Simulation summary

Formula & Space group & Functional & Mean distance d$_{avg}$ of the 12 nearest atoms from the Mo site [Å] \\
\hline
Mo2PtNi & P2/m & DFT-PBE & 2.741 \\
MoNbAl$_6$ & C2/m, No. 12 & DFT (LDA) & 2.758 \\